Calculated properties

| crystal | case | functional | remark | net per-cycle Mo growth at 300 °C [atoms/nm²] | net per-cycle Mo growth at 400 °C [atoms/nm²] |
|---|---|---|---|---|---|
| Mo-on-Mo(110) thermal ALD (Mo(C6H5CH3)2 → CH3CH(CH3)OH) | doses: 10 Pa for 2 s then 100 Pa for 10 s, with 5 s purges | a mean-field microkinetic model on r2SCAN+rVV10//rev-vdW-DF2 (worse than guessing on published processes) | this model missed its lab check; the model has no sink for the precursor's carbon, so any that stays limits growth; no growth of Mo, with solid MoC favoured; that may be false, as this functional puts deposition too far uphill | 0.00 | 0.00 |